DFT results

* CdZrO<sub>3</sub> (space group R3c, #161): r2SCAN calculated band gap 3.2 eV